At the r2SCAN+rVV10 level, silicon(111) covered by strontium yttrium oxide (001) shows a shortest distance across the interface of 1.74 Å.

At the r2SCAN+rVV10 level, ruthenium diantimonide (101) covered by aluminum(111), lattice match 2 shows a shortest distance across the interface of 2.48 Å and an interface dipole Δ of -0.692 eV.

At the r2SCAN+rVV10 level, BST50(110) [perovskite (100)] covered by YMg(100) shows a shortest distance across the interface of 2.37 Å and an interface dipole Δ of -1.00 eV.

At the r2SCAN+rVV10 level, P4/mmm NbIr(100) on P-3m1 La2O3(01-11) shows a shortest distance across the interface of 1.99 Å and an interface dipole Δ of 1.91 eV.

At the r2SCAN+rVV10 level, AlInAs2(100) [zincblende (110)] covered by yttrium monosilicide (010) shows a shortest distance across the interface of 2.72 Å and an interface dipole Δ of -2.12 eV.

According to r2SCAN+rVV10, monoclinic alumina(100) covered by YPt3(100) has a shortest distance across the interface of 2.43 Å and an interface dipole Δ of 1.48 eV.

At the r2SCAN+rVV10 level, Pnma SrRuO3(100) on P42/mnm SnO2(100) shows a shortest distance across the interface of 1.91 Å and an interface dipole Δ of -1.86 eV.

At the r2SCAN+rVV10 level, cubic zinc sulfide (110) covered by Nb4O5(100) shows a shortest distance across the interface of 1.90 Å and an interface dipole Δ of -0.495 eV.

At the r2SCAN+rVV10 level, boron carbide (010) covered by platinum(100) shows a shortest distance across the interface of 1.99 Å.

According to r2SCAN+rVV10, barium carbonate (001) covered by tetragonal molybdenum dioxide (100) has a shortest distance across the interface of 2.87 Å and an interface dipole Δ of 1.86 eV.

According to r2SCAN+rVV10, Fm-3m HoAs(100) on Fm-3m CaS(100) has a shortest distance across the interface of 2.85 Å and an interface dipole Δ of 0.922 eV.

According to r2SCAN+rVV10, Im-3m Fe(100) on Amm2 BaTiO3(100) has a shortest distance across the interface of 1.90 Å and an interface dipole Δ of -1.14 eV.

According to r2SCAN+rVV10, P4/nmm TaMoN(001) on Fm-3m PbS(100) has a shortest distance across the interface of 2.73 Å and an interface dipole Δ of -0.611 eV.

At the r2SCAN+rVV10 level, indium monoselenide (0001) [P63/mmc] covered by Mn2Au(110) shows a shortest distance across the interface of 2.49 Å.

At the r2SCAN+rVV10 level, Sr3P2O8(0001) covered by pentatungsten trisilicide (101) shows a shortest distance across the interface of 2.03 Å and an interface dipole Δ of 3.16 eV.

According to r2SCAN+rVV10, bismuth oxysulfide (110) covered by Cr5B3(112) has a shortest distance across the interface of 1.67 Å and an interface dipole Δ of 0.729 eV.